crystal & system & functional & remark & result \\
\hline
rutile GeO2 (P42/mnm) with Cl on 3.12% of the O sites (2.2×10²¹ cm⁻³) & periodic array of neutral dopants, at the undoped r2SCAN lattice, no spin-orbit coupling & DFT (r2SCAN) & not checked against measurements & electron–dopant scattering potential (rms matrix element × cell volume) for states 0.90 Å⁻¹ apart and 1.89 eV from the band edge 52 eV Å³ \\
diamond (Fd-3m) with 0.781% of the C atoms replaced by Sb (1.4×10²¹ cm⁻³) & neutral dopants on a regular lattice, r2SCAN cell of the dopant-free crystal, SOC off & HSE06 on r²SCAN geometries & not checked against measurements & electron–dopant scattering potential (rms matrix element × cell volume) for states 0.88 Å⁻¹ apart and 0.00 eV from the band edge 71 eV Å³ \\
InGaZnO$_{4}$:Si (R3m) at a doping concentration of 4.9×10²⁰ cm⁻³ (4% of Ga replaced) & crystal with separate Ga and Zn layers, neutral dopants in a periodic supercell, undoped r2SCAN lattice parameters, without SOC & TASK on r²SCAN geometries & not checked against measurements & electron–dopant scattering potential (rms matrix element × cell volume) for states 0.50 Å⁻¹ apart and 0.80 eV from the band edge 31 eV Å³ \\
2H-MoSe2 (P63/mmc) with Te on 6.25% of the Se sites (2.0×10²¹ cm⁻³) & bulk layered crystal, periodic array of neutral dopants, at the undoped r2SCAN+rVV10 lattice, no spin-orbit coupling & TASK on r²SCAN+rVV10 geometries & not checked against measurements & electron–dopant scattering potential (rms matrix element × cell volume) for states 1.10 Å⁻¹ apart and 0.03 eV from the band edge 9 eV Å³ \\